We ran LAK on r2SCAN geometries on an H atom (neighbours In at 1.71 Å (which has 3 O); nearest O at 2.70 and 3.15 Å) at interstitial H (charge -1; as H on metal; nearest metals In at 1.7 Å, Zn at 2.8 Å, Ga at 3.6 Å and Ga at 3.8 Å) in underdense amorphous InGaZnO4 of density 4.75 g/cm³ (remark: such values missed their lab check, which had only other elements; a learned potential made the glass; usually not the lowest form at this charge) and found that its ²H quadrupole coupling constant C_Q is 0.069 MHz and its ηQ is 0.02.